[r2SCAN+rVV10] YHTe [P-6m2]: calculated lowest direct bandgap = 1.90 eV